Simulation summary

An In atom (bonded to 5 O; 2.57 Å from the defect) at interstitial H (charge +1; as a hydroxyl; nearest metals In at 2.6 Å, In at 2.7 Å, In at 2.8 Å, Ga at 2.8 Å and Zn at 2.9 Å) in amorphous InGaZnO4 generated with a cooling rate of 270 K/ps was studied in r2SCAN meta-GGA (remark: not checked against measurements; a learned potential made the glass; includes a lasting rearrangement of the glass; without the cell's charged background, about 0.2 eV higher per unit of positive charge; with the core hole its sign may differ), where its initial-state In 1s binding-energy shift (relative to its element's mean in the defect-free film) equals 0.42 eV and its initial-state In 1s binding-energy shift (relative to the same atom without the defect) equals 0.20 eV.